Calculations on a surface Hf atom (bonded to 6 O and H; 1.1 Å below the adsorbate-free surface's top heavy atom) beside intact adsorbed B2H6 on bare monoclinic-phase HfO₂ (1̄11) substrate (surface concentration Γ = 0.76 nm⁻²) with r²SCAN ΔSCF on r²SCAN+rVV10 geometries (remark: its lab check passed, but had no case like this; at best metastable, as a reacted form is lower; less sure for a transition metal in a compound) yield a Hf 4f7/2 binding energy shift relative to the substrate peak of 0.22 eV, an initial-state term of ΔEB(Hf 4f7/2) relative to the substrate line of 0.16 eV and a ΔBE_final(Hf 4f7/2) vs. substrate peak of 0.06 eV.